DFT results

HfAl2O5 in the amorphous state, reaction Hf-O + H2 → Hf-H + H-O of one molecule with one Hf-O bond, at one 2.07 Å bond picked for a low product, with the attacked Hf bonded to 7 O, and the leaving O to 2 Al and 1 Hf at angles of 103° and 104° to the bond, at the transition state
functional: r2SCAN+rVV10
remark: a learned potential made the glass; the attacked bond doesn't fully break; a higher saddle may lie on the way
distance between the attacked Hf and the leaving O: 2.31 Å
Hf···H separation of the attacked centre and the guest molecule's attacking atom: 1.88 Å
r(attacking H···transferred H): 1.53 Å
distance between the leaving O and the transferred H: 1.00 Å

hexagonal lanthanum sesquioxide [P-3m1, no. 164], Ge substituting for La next to Ge substituting for La (Ge_La–Ge_La), charge -1, spin 1/2, about C1 symmetry, nucleus: Ge with 3 O at 1.93 to 1.97 Å, part of the defect, 4.18 Å from the atom with the most spin
functional: DD-PBE0 on HSE06 geometries
remark: this charge is never the stable one
⁷³Ge quadrupolar coupling constant: 66.2 MHz
∫(ρ↑ − ρ↓) dV over the atom's Voronoi cell: 0.000 electrons

Re (rhenium) [P63/mmc, no. 194], vacancy-mediated migration of Sc, on Re's site, paired with a vacancy of Re
functional: optB86b-vdW on r2SCAN geometries
remark: the same calculation in r2SCAN missed its lab check on differences between solutes
intrinsic diffusion activation energy (equilibrium vacancies): 4.51 eV
Q at fixed vacancy concentration: 1.17 eV

reaction HCOOH* → HCO* + OH* on Ru(0001) precovered with 1.3 dmpd per nm², 1.59 nm² cell, dmpd: 2,4-dimethylpentadienyl
functional: harmonic transition-state theory on optB88-vdW//rev-vdW-DF2
remark: the same calculation in rev-vdW-DF2 missed its lab check on clean surfaces' barriers
log10(k1/s⁻¹), forward step, T = 200 °C: 9.6
log10(k1/s⁻¹), forward step, T = 300 °C: 10.1
log10(k1/s⁻¹), forward step, T = 400 °C: 10.4